Q: What does r2SCAN+rVV10 give for the reaction Zn(CH3)2(g) → ZnCH3* + CH3* (dissociative adsorption; ZnCH3 goes to the P atom and CH3 to the In atom) at two bonded surface atoms (bare In and bare P) on (111)A-oriented InP with a clean 2×2 surface (A = 1.80 nm² per surface cell)?
A: The Zn–P distance for the bond formed in the reaction, in the product is 2.40 Å and the C–In distance for the bond formed in the reaction, in the product is 2.18 Å.